Ca2MgS3 (space group P-3m1)
functional: WC
V/N: 20.7 Å^3/atom